First-principles data

| formula | space group | method | mean density of states in a window of roughly ±0.2 eV centred on EF [states/eV per atom] |
|---|---|---|---|
| Pt2NiAl4 | No. 166 | DFT (LDA) | 0.397 |